DFT results

Formula; Symmetry; Case; Functional; Result
wolframite-type indium niobate; -; +3% shear deformation between [100] and [010]; LAK; calculated bandgap energy 4.01 eV
Ga2CS; I-42d; -1.2% biaxial strain in the (100) plane; PBEsol; total (electronic + ionic) dielectric constant 12.8